At the r²SCAN+rVV10 level, LiPtH2F8 [P-1] shows a conduction-band effective mass of 20.00 m_e.

At the r2SCAN level, KBi3O4Br2 [Amm2] shows a conduction-band effective mass of 0.57 m_e.